First-principles data

PBE gives InAl3O6 (R3) a mean atomic volume of 9.7 Å³/atom. PBE0@PBE predicts that the (110) surface of HfSiO4 (F-43m) (11.7 Å film) has an ionization potential of 7.21 eV. HSE06 predicts that ytterbium dihydride (YbH2) (Pnma) (remark: 4f levels left out) has a computed energy gap of 3.76 eV. PBEsol predicts that Ga substituting for Si in Ge5Si (P3m1) (1 out of 4) has a computed energy gap between occupied and unoccupied states of 0.000 eV.